{"compound": "C₂INO", "space_group": "P-1, No. 2", "system": "using the C₂BrNO cell parameters", "method": "HSE06+BSE", "binding energy of the lowest direct exciton [eV]": 2.179, "energy of the lowest bright exciton [eV]": 2.073}
{"compound": "AlCl₂I", "space_group": "C2/m, No. 12", "method": "G0W0+BSE", "binding energy of the lowest direct exciton [eV]": 1.411, "energy of the lowest bright exciton [eV]": 4.992, "refractive index at 589 nm with excitons": 1.765}